We ran r²SCAN on O interstitial near the amorphous Al2O3/amorphous InGa3Zn2O8 interface (depth of 0.2 Å in amorphous InGa3Zn2O8 from interface 1, 1 O neighbor(s) in charge state +2, 2 Ga and 2 Zn neighbor(s) in charge state -2) (remark: one site in one model; the glass itself may hold the carrier; includes a wider rearrangement of the stack; the same calculation in HSE06 missed its lab check) and found that its Et − Ev (+2/+1), a-InGa3Zn2O8 is 0.28 eV.